In2Ca2SeS4 in P-3m1 by HSE06 → theoretical band gap E_g 1.09 eV
ordered Hg0.5Zn0.5S(01-15) surface in R3m by r2SCAN+rVV10 (remark: may be polar) → E_surf 0.57 J/m²
spinel ZnGa2O4 in Fd-3m, (100) surface by r2SCAN → E_vac − E_VBM 6.34 eV
InBiSrBaO6 in F-43m by r2SCAN+rVV10 → ρ 7.31 g/cm³, energy relative to competing phases 47 meV per atom, cohesive energy 4.82 eV atom⁻¹
Sn3WO6 in C2/c by r2SCAN+rVV10 → magnetization M 0.00 Bohr magnetons per atom
Sn2BeMgP4(103) surface in I-4 by r2SCAN (remark: may be polar) → E_surf 0.91 J/m²
AlMnPt2(100) surface in I4/mmm by r2SCAN → work function 4.77 eV
ScYSe3 in Cmcm by HSE06 → a-axis lattice thermal conductivity at 300 K (BTE, HSE06) 3.03 W m⁻¹ K⁻¹, b-axis lattice thermal conductivity at 300 K (HSE06, phonon BTE) 1.63 W m⁻¹ K⁻¹, lattice thermal conductivity along the c axis at 300 K (BTE, HSE06) 1.69 W m⁻¹ K⁻¹, phonon MFP at 50% of cumulative κ_L at 300 K from the HSE06 Boltzmann transport equation 5.3 nm, κ_L,avg (300 K, isotopically pure, BTE, HSE06) 2.14 W m⁻¹ K⁻¹, relative contribution of four-phonon processes to the scattering of heat-carrying modes at 300 K, from the Boltzmann transport equation with HSE06 13.0 %
W2GaNiO8 in Pc by Boltzmann equation in r2SCAN+U → κ_C/(κ_P + κ_C) at T = 300 K (r2SCAN+U phonon BTE) 8.12 %, average frequency-normalised phonon broadening at 300 K at the r2SCAN+U level 1.9 %
Hf2Y2N3 in C2/m by the Boltzmann equation for a metal (on r2SCAN's electron-phonon coupling, with PBEsol's spin-orbit correction) → r2SCAN electron mean free path at 300 K, including any spin-orbit correction 6.3 nm, phonon contribution to the electrical resistivity at 300 K at the r2SCAN level, with any spin-orbit coupling (SOC) correction included 52.90 uOhm cm, ρ(300 K) for 8 nm × 8 nm wire (r2SCAN, SOC-corrected where applicable) 59.6 uOhm cm, Drude relaxation time at 300 K (r2SCAN, with any spin-orbit correction) 14.1 fs, maximum-to-minimum directional resistivity ratio from r2SCAN with any spin-orbit coupling correction 2.32, phonon-limited resistivity at 300 K along the most conductive direction (r2SCAN, with any spin-orbit correction) 36.90 uOhm cm
Sr3TiO5 in I4/mcm by r2SCAN → E_f -3.20 eV atom⁻¹
BeO in Fm-3m by r2SCAN → shear modulus 159 GPa, E 397 GPa [expt.: BeO (P63mc): Young's modulus = 345 GPa; BeO (bromellite, P63mc): shear modulus = 162 GPa (298 K)]
GaLu3O6 in R-3 by r2SCAN → mean atomic volume 12.8 Å³/atom
Co4Mn3Ge(10-10) surface in R-3m by r2SCAN → work function 4.28 eV
Pt2InSe3 in P-3m1 by r2SCAN+rVV10 → ρ 9.73 g/cm³, energy relative to competing phases 8 meV per atom, cohesive energy 4.34 eV atom⁻¹, electronic DOS g(E_F) 0.26 per eV per atom
Mg4TeSe2S in P-4m2 by r2SCAN → phonon thermal conductivity κ_ph in the direction where it is highest, from the Boltzmann equation with r2SCAN at 300 K 12.36 W m⁻¹ K⁻¹